First-principles data

* threefold-coordinated Si atom (Si_2O≡Si•) near the interface of La-doped HfO2/SiO2 on Si(001), distance from interface 1 0.5 Å, within Si, upper (001) face adjoining SiO2: TASK (remark: one site in one model; one charge is only metastable; the same calculation in HSE06 failed its lab check) (+1/0) charge transition level above the Si VBM -0.17 eV
* SiO2 on (110) silicon (model 2), Si dangling bond (backed by three Si, a centre of the Pb family) near the interface, z = 2.2 Å into Si, with z = 0 at interface 2: hybrid DFT (HSE06) (remark: one site in one model; this method failed its lab check) (+1/0) charge transition level above the Si VBM 0.23 eV, (+1/0) charge transition level below the CBM of Si 0.90 eV, (+1/0) charge transition level above the a-SiO2 VBM 3.93 eV, thermodynamic transition level (+1/0), energy below the conduction band minimum of amorphous SiO2 3.54 eV, (0/-1) charge transition level above the Si VBM 0.83 eV, (0/-1) charge transition level below the CBM of Si 0.29 eV
* vacant O site near the junction of HfO2 with the (001) surface of Si, 0.3 Å into the amorphous HfO2 from interface 1, the upper (001) face of Si against HfO2: TASK (remark: one site in one model; one charge is only metastable; a lower structure may be missing; the same calculation in HSE06 missed its lab check) (+2/+1) charge transition level above the Si VBM -0.20 eV
* vacant N site near the junction of Si3N4 with the (111) surface of Si, a-Si3N4 side, 2.9 Å from interface 2, site with 3 Si nearest neighbors: hybrid DFT (HSE06) (remark: one site in one model; one charge is only metastable; includes a wider rearrangement of the stack; this method missed its lab check) (0/-1) charge transition level above the Si VBM -0.92 eV, (0/-1) charge transition level below the CBM of Si 2.05 eV, (0/-1) charge transition level above the a-Si3N4 VBM 0.41 eV, thermodynamic transition level (0/-1), energy below the conduction band minimum of amorphous Si3N4 4.04 eV
* H_i close to the Si(001)–Si4O5N2 boundary, bonded to 2 Si (charge +1) or 1 Si (charge -1), 5.5 Å into Si from interface 1: hybrid DFT (HSE06) (remark: one site in one model; a metastable level; this method missed its lab check) (+1/0) charge transition level above the Si VBM 0.90 eV, (+1/0) charge transition level below the CBM of Si 0.22 eV, (+1/0) charge transition level above the a-Si4O5N2 VBM 3.41 eV, thermodynamic transition level (+1/0), energy below the conduction band minimum of amorphous Si4O5N2 2.59 eV